| compound | symmetry | case | method | remark | result |
|---|---|---|---|---|---|
| Hf-O bond-breaking reaction in wet etching of Hf silicate by aqueous HF (cluster model Hf(OSiH$_3$)$_2$(OH)-OSiH$_3$) | - | 3 further explicit waters, etchant at 1 mol/L, a path on which the metal first binds the new group | ωB97M-V/SMD//B3LYP-D4 | this method missed its lab check; includes the metal's uptake of water; the metal may hold too few waters; forms with a further bridge, which can be much lower, were left out | electronic energy change from the isolated reactants to the product complex -136.0 kJ/mol |
| beta-Ga$_2$O$_3$ | C2/m | substitutional Re on the Ga site, on the Ga site with 6 O neighbours at a mean 2.00 Å, net spin 1 μB at charge +3 and 2 μB at charge +2 | DFT-HSE06 | the carrier changes its orbital on the way; the host also self-traps holes; such barriers missed their lab check, and real ones can be far lower | ΔE$_b$ for hole capture, q = +2 (classical, from potential energy curves along the configuration coordinate) 0.00 eV; nonradiative hole capture barrier in the Marcus approximation, charge state +2 before capture 0.00 eV |
| substitutionally Al-doped w-CdSe (P6_3mc), Al on 6.25% of the Cd sites, 1.1×10²¹ cm⁻³ | - | periodic array of neutral dopants, at the undoped r2SCAN+rVV10 lattice, no spin-orbit coupling | LAK on r2SCAN geometries | the same calculation in HSE06 missed its lab check | optical effective mass of electrons m*$_{opt}$ 0.473 m₀; plasma energy E$_p$ without background dielectric screening 1.79 eV |
| Al$_3$Zr | I4/mmm | unsupported (110) film with a thickness of 0.42 nm, made, D023 structure, 3 atomic layers, both faces Al-terminated, 300 K, current along [1-1-1] | PBEsol on rescaled r2SCAN geometries | not checked against measurements; partly reconstructed from the ideal cut; very sensitive to the Fermi level | ballistic conductance divided by width (G$_b$/W) 1.52 G₀/nm; conductance per unit cross-section in the ballistic limit 0.278 ×10¹⁵ S/m²; conductance per unit cross section relative to bulk in the ballistic limit 0.882; conductivity ratio σ/σ$_{bulk}$ assuming equal, constant relaxation times 0.525 |
| InGaZnO$_4$ | P2/m | substitutional Mg on the Zn site complexed with interstitial F, with its cations ordered, net spin 1 μB at charge 0 and 0 μB at charge -1 | DD-r2SCAN | the same atoms are lower as another defect | acceptor ionization energy (-1/0) 1.55 eV; E$_c$ − ε(-1/0) 2.53 eV |
| P | Cmce | black-phosphorus-type structure, axes a < c < b, in tension along [001], other stresses relaxed | r2SCAN+rVV10 | - | interatomic distance for the most elongated P–P neighbor pair under 12.5% tensile strain 2.276 Å; interatomic distance for the most elongated P–P neighbor pair under 15% tensile strain 2.284 Å; interatomic distance for the most elongated P–P neighbor pair under 17.5% tensile strain 2.292 Å; interatomic distance for the most elongated P–P neighbor pair under 20% tensile strain 2.303 Å; interatomic distance for the most elongated P–P neighbor pair under 22.5% tensile strain 2.315 Å; interatomic distance for the most elongated P–P neighbor pair under 25% tensile strain 2.329 Å |
| GaN | - | substitutional Mg on the Ga site complexed with substitutional Zn on the Ga site, charge -1, spin 1/2, about C1 symmetry, nucleus: N with 2 Ga at 1.92 to 1.93 Å, 1 Zn at 2.06 Å and 1 Mg at 2.10 Å, with the most spin | r2SCAN on HSE06 geometries | - | ¹⁴N quadrupole coupling constant e²qQ/h 2.99 MHz; N↑ − N↓ in the atom's Voronoi cell 0.473 electrons |
| Si$_2$N$_2$O (amorphous, surface groups per nm²: 1.7 NH$_2$, 3.4 OH, 3.4 NH) | - | etch step (*O)Si(OH)3 + H2O(g) + H2O(g) → *OH + H2O(g) + Si(OH)4(g) (H2O breaking the last Si-O back bond, with a second H2O as the proton's relay; once the site has reacted with 2 H2O), at the Si that starts bonded to O at 1.62, O at 1.62, O at 1.63 and O at 1.63 Å, whose 1.62 Å bond breaks, 1.18 nm² cell | r2SCAN+rVV10 | one patch of a glass that a learned potential made; one site of one small amorphous model; the surface is metastable, as it has a lower form | lower limit of the transition-state imaginary vibrational frequency 284 cm⁻¹ |
| monoclinic ZrO$_2$ | P2$_1$/c | substitutional N on the O site complexed with substitutional Sc on the Zr site, charge +1, spin 1/2, on the O site with 3 Zr at a mean 2.09 Å, about C1 symmetry, nucleus: Zr with 6 O at 2.06 to 2.27 Å and 1 N at 2.25 Å, 2.25 Å from the atom with the most spin | r2SCAN on HSE06 geometries | the isotropic part is numerically unsure by about 3 MHz; the isotropic part lacks core polarization; in a test radical the isotropic part was over 25% off the all-electron value | a$_{iso}$(⁹¹Zr) 12.1 MHz |
| corundum (Al$_2$O$_3$) | - | substitutional Cr on the Al site, charge +2, spin 1/2, about C1 symmetry, nucleus: Cr with 6 O at 1.68 to 1.98 Å, part of the defect and with the most spin | PBEsol on HSE06 geometries | transition-metal guests' couplings missed their lab check; the orbital term is left out, and may be large | isotropic ⁵³Cr hyperfine coupling constant 27.8 MHz; chromium-53 anisotropic hyperfine coupling T (A∥ = a$_{iso}$ + 2T) 24.5 MHz |
| amorphous mixed oxide of indium, gallium and zinc in the atomic proportions 3:2:1 | - | O atom (bonded to 2 In, 1 Ga and 1 Zn; 2.86 Å from the defect) at an O vacancy (charge +2; the missing O was bonded to 2 In, 1 Ga and 1 Zn; nearest metals In at 2.4 Å, In at 2.5 Å, Ga at 2.6 Å, Zn at 2.9 Å and Zn at 3.0 Å) | HSE06 on r2SCAN geometries | such values missed their lab check; a learned potential made the glass | C_Q(¹⁷O) -2.36 MHz |
| unmodified RuAl (110) surface | - | ordered monolayer of the thiol C2H6S (R-SH → RS* + ½ H2, R = ethyl), 3.19 molecules per nm², 2 per cell | rev-vdW-DF2 | this kind of calculation missed its lab check; r2SCAN+rVV10's magnetism here may be an artefact; such changes were mostly too negative | work function shift relative to the uncoated surface -1.07 eV |
| uncovered (111) face of iridium | - | C atom (bonded to O and 3 C) of intact adsorbed tBuOH, coverage 0.98 per nm² | RPBE ΔSCF on r2SCAN+rVV10 geometries | not checked against measurements | core-level C 1s binding-energy shift (relative to C bonded to O and 3 C in gaseous tBuOH, after adding the adsorbate-free surface's work function) -0.35 eV |
| SiH$_2$I$_2$* dissociation to SiHI$_2$* + H* on the Ni/Si termination of NiSi(111), EtCp-precovered at 1.9 nm⁻² | - | 1.54 nm² cell | optB88-vdW//rev-vdW-DF2 | the same calculation in rev-vdW-DF2 missed its lab check on clean surfaces' barriers; the saddle has no imaginary mode on a rigid slab | activation energy from the adsorbed reactant 0.02 eV; reverse activation barrier from the separately adsorbed products 1.36 eV; E$_a$,app (from the gas-phase reactant) -0.90 eV |
| bare tetragonal SrTiO3(001), SrO-ended | - | ordered monolayer of the carboxylic acid C9H18O2 (R-COOH → RCOO* + H*, R = octyl, H* on a surface anion), 4.95 molecules per nm², 3 per cell | optB88-vdW on rev-vdW-DF2 geometries | not checked against measurements | reaction energy per molecule relative to the uncoated surface and gas-phase molecules (negative = favorable) -2.98 eV |
| amorphous HfO$_2$/monolayer MoS$_2$ stack | - | O atom (bonded to 4 Hf at 2.02 to 2.70 Å; 2.3 Å from the defect's centre; 4.7 Å into the amorphous HfO2 from the interface) at an O vacancy (charge 0; 5.1 Å into the amorphous HfO2 from the interface) in a stack | PBEsol ΔSCF on HSE06+D3(BJ) geometries | atoms' shifts narrowly missed their lab check; one small model of the interface | ΔBE(O 1s) vs. the interior mean of defect-free amorphous HfO$_2$ 0.33 eV; O 1s initial-state shift with respect to the average binding energy in the interior of the amorphous HfO$_2$ without the defect 0.44 eV; ΔBE(O 1s), final-state component, w.r.t. avg. BE inside defect-free a-HfO$_2$ -0.11 eV |